Within r²SCAN, Hf2TaAg (space group Ama2, orthorhombic) is found to have an average distance between Hf and its 14 nearest neighbours of 3.126 Å.

Within r²SCAN, ordered Hf2.5Ti1.5Ru (space group P1, triclinic) is found to have an average distance between Hf and its 14 nearest neighbours of 3.102 Å.

Within r²SCAN, HfZr5MnZn5 (space group Imm2) is found to have an average distance between Hf and its 14 nearest neighbours of 3.028 Å.